{"formula": "hexagonal GaN", "case": "phosphorus-manganese pair (P_N–Mn_Ga), charge +1, spin 3/2, about Cs symmetry, nucleus: Mn with 3 N at 1.88 to 1.89 Å and 1 P at 2.21 Å, part of the defect and with the most spin", "xc": "r²SCAN on HSE06 geometries", "remark": "transition-metal guests' couplings missed their lab check; the orbital term is left out, and may be large", "isotropic hyperfine constant a of ⁵⁵Mn [MHz]": -44.1, "⁵⁵Mn dipolar HFC constant (A∥ − A_iso)/2 [MHz]": -8.45}
{"formula": "zinc-blende InP", "sg": "F-43m", "case": "manganese dopant on an indium site (Mn_In), charge -1, spin 5/2, about Td symmetry, nucleus: Mn with 4 P at 2.48 Å, part of the defect and with the most spin", "xc": "PBEsol on HSE06 geometries", "remark": "transition-metal guests' couplings missed their lab check; the orbital term is left out, and may be large", "isotropic hyperfine constant a of ⁵⁵Mn [MHz]": -54.2, "⁵⁵Mn dipolar HFC constant (A∥ − A_iso)/2 [MHz]": 0.00}